HSE06 ΔSCF on r2SCAN geometries run on amorphous InGaZnO₄ quenched at 270 K/ps, Zn atom (neighbours O at 1.92, 1.94 and 2.03 Å; H at 1.59 Å; nearest metal Zn at 2.82 Å; 1.59 Å from the defect) at interstitial H (charge -1; as H on metal; nearest metals Zn at 1.6 Å, In at 1.8 Å, Zn at 3.0 Å, Ga at 3.2 Å and In at 3.3 Å) (remark: not checked against measurements; a learned potential made the glass; usually not the lowest form at this charge; includes a lasting rearrangement of the glass; without the cell's charged background, about 0.2 eV higher per unit of positive charge) finished: Zn 2p core-level binding energy shift relative to the Zn average in the defect-free film = -0.75 eV
DLPNO-CCSD(T)/CBS//B3LYP-D4 plus ωB97M-V/SMD solvation run on water attack on cluster-modeled SiCN (Si(OH)₃-NHCH₃) with Si-N bond rupture in aqueous solution, in pure water, 3 extra waters treated explicitly, associative pathway other than the most favorable one found (remark: this method missed its lab check; ωB97M-V's Si-N barriers are far below those from measured etch rates) finished: activation free energy at 25 °C (largest rise from the reactants or any earlier minimum) = 61.6 kJ/mol
r2SCAN on HSE06 geometries run on Si, H interstitial defect adjacent to an O interstitial defect (Hᵢ–Oᵢ), charge 0, spin 1/2, about Cs symmetry, nucleus: Si with 4 Si at 2.35 to 2.36 Å, 5.68 Å from the atom with the most spin, mean of 2 alike (remark: this charge is never the stable one; probably depends on the cell's size; the isotropic part lacks core polarization) finished: ²⁹Si isotropic hyperfine coupling constant = -34.2 MHz, axial spin-dipolar term b of the ²⁹Si A-tensor (A∥ = a_iso + 2b) = -1.40 MHz
PBE0-D3(BJ) run on gas-phase reaction BMe2(OiPr) → BMe2(OH) + propene (remark: not checked against measurements) finished: ΔH(298 K) of reaction = 69.7 kJ/mol, entropy of reaction, ΔS_rxn (T = 298 K, P = 1 bar) = 174 J/(mol K)
LAK on r2SCAN geometries run on amorphous In-Ga-Zn oxide (In:Ga:Zn = 2:1:1), O atom (bonded to 3 In; 3.23 Å from the defect) at an O vacancy (charge 0; the missing O was bonded to 1 In and 2 Ga; nearest metals In at 1.5 Å, Ga at 1.7 Å, Ga at 2.8 Å, Zn at 3.2 Å and Zn at 3.3 Å) (remark: such values missed their lab check; a learned potential made the glass; the sign means little, as η is near 1) finished: ¹⁷O NMR quadrupolar coupling parameter C_Q = 3.65 MHz
r2SCAN+rVV10 run on a-Si₃N₄ with 4.3 NH₂/nm² and 4.3 NH/nm², reaction N-H* + Ru(EtCp)2 → N-Ru(EtCp)* + EtCpH (Ru(EtCp)2 = bis(ethylcyclopentadienyl)ruthenium) at a full inhibitor layer of trichloro(propyl)silane (bound by Si(nPr)Cl3 + H* → SiC3H7Cl2* + HCl; 2.6 per nm²), lateral cell area: 1.16 nm² (remark: not checked against measurements; a higher saddle may lie on the way; its edge-sharing tetrahedra may be unusually reactive; one patch of a glass that a learned potential made; the slab has a lower form) finished: apparent activation energy relative to the separated reactants = 3.38 eV, ETS − EIS, with the adsorbed state as initial state (IS) = 4.22 eV, change in transition-state energy on inhibition, inhibited minus uninhibited, most favourable site on each surface = 1.76 eV
ωB97X-D3(BJ) run on transition state of the gas-phase reaction CH3C(O)OH + SiF(OSiH3)3 → HF + Si(OSiH3)3(OC(O)(CH3)), singlet path; second reactant: a molecular model of a fluoride; surface modeled: silica finished: absolute value of the imaginary frequency = 256 cm⁻¹, Hirshfeld partial charge summed over the first reactant's atoms = 0.21 e
ωB97M-V//ωB97X-D3(BJ) run on gas-phase dissociation Zn(OH)(hfac)⁺ → Zn(OH)⁺ + hfac, hfac: hexafluoroacetylacetonato (remark: not checked against measurements) finished: energy of dissociation at 0 K = 3.07 eV
PBEsol run on chromium-doped ZrO₂ in the polar Pca2_1 phase, Cr on 12.5% of cation sites with compensating V_O on 3.12% of O sites, cell and ions relaxed to zero stress, single Zr₂₈Cr₄O₆₂ SQS cell finished: one third of the trace of the static dielectric tensor at fixed strain = 26.0, κ along the long axis a (static, fixed strain) = 22.9, strain-clamped static dielectric constant εbb = 26.7, static dielectric constant along the polar c axis at fixed strain = 28.4
ωB97X-D3(BJ) run on gaseous IrF(NH2)⁺, triplet, cation of: amidofluoroiridium finished: distance between Ir and F = 1.805 angstrom, distance between Ir and N = 1.817 angstrom, angle between the Ir–F and Ir–N bonds = 150 deg
HSE06 (partly with r2SCAN force constants) + T-matrix and Boltzmann transport run on zincblende BP (F4̄3m), Zr atom occupying a B lattice site (Zr_B), 1×10²⁰ cm⁻³ defects in the +1 charge state, Zr displaced from the lattice site on relaxation, without phonon–carrier scattering (remark: the same calculation in r2SCAN missed its lab check on dopants that give free carriers; from a small supercell, whose images affect the defect strongly) finished: average rate of phonon scattering by defects at 1.5 THz = 0.43 ns⁻¹, average rate of phonon scattering by defects at 2 THz = 1.6 ns⁻¹, average rate of phonon scattering by defects at 3 THz = 18 ns⁻¹, average rate of phonon scattering by defects at 4 THz = 480 ns⁻¹, average rate of phonon scattering by defects at 6 THz = 130 ns⁻¹, average rate of phonon scattering by defects at 8 THz = 170 ns⁻¹
transition-state theory on r2SCAN+rVV10 run on bare tungsten(110), reaction MoCl5 → MoCl4* + Cl* at a full inhibitor layer of 1,3-diisopropylimidazol-2-ylidene (bound by IiPr → C9H15N2* + ½ H2; 1.3 per nm²), 1.48 nm² slab cell, gas phase at 10 Pa (remark: not checked against measurements; an unconfirmed saddle; other bonds change too; the inhibitors move aside, over an unknown barrier; with estimated vibrations) finished: log10 of the backward rate constant (s⁻¹) at 400 °C = 7.0
r2SCAN on r2SCAN+rVV10 geometries run on clean (111) surface of iridium, reacted HBr (split into Br (on Ir) and H (on Ir)), areal coverage of 0.98 per square nanometer (remark: other products may be lower) finished: surface work function in the presence of the adsorbate = 5.25 eV
r2SCAN+rVV10 run on fluorinated (1̄11) surface of monoclinic HfO₂ with 18.3 F atoms per nm², ligand transfer F* + SiCl3(CH3) → Cl* + SiFCl2(CH3), which hands Cl to a top Hf atom (originally bonded to 5 F and 3 O), lateral cell area of 1.31 nm² (remark: the starting site has a lower form; the surface is metastable, as it has a lower form) finished: ZPVE correction to the activation barrier from the adsorbed state = 0.01 eV, zero-point contribution to the energy of the transition state above the separated reactants = 0.03 eV, change in zero-point energy on adsorption, before reaction = 0.02 eV
rev-vdW-DF2//r2SCAN+rVV10 run on bare molybdenum(110), reaction AcOH → C2H3O2* + H* (by C-H scission; AcOH = acetic acid), lateral cell area: 1.12 nm² (remark: r2SCAN+rVV10 missed its lab check on barriers) finished: apparent activation energy relative to the separated reactants = -1.01 eV
HSE06 run on alpha-Al₂O₃ (R3̄c), C atom occupying an Al lattice site adjacent to the Al vacancy (C_Al–V_Al), charge -1, spin 1/2, about C1 symmetry, nucleus: O with 3 Al at 1.77 to 1.86 Å, 3.14 Å from the atom with the most spin finished: integrated p spin density inside the atomic PAW sphere = 0.017 electrons